hydroxylated wurtzite ZnO(0001), with 5.6 bridging OH per nm², surface Zn atom (bonded to 4 O; 1.3 Å below the adsorbate-free surface's top heavy atom; Zn-O 1.93 to 2.02 Å) beside reacted SiH4 (split into SiH3 (on O) and H (on Zn)), coverage 0.92 per nm² by PBEsol ΔSCF on r2SCAN+rVV10 geometries (remark: its lab check passed, but had no case like this; the slab has an unscreened polarization field; the slab's own field lowers the top's lines by roughly 0.2 eV against the substrate's; its calibration, in a metal, may not carry over; other products may be lower) -> Zn 2p3/2 BE (vs. E_vac of the adsorbate-free surface, one-point calibration to experiment) 1024.12 eV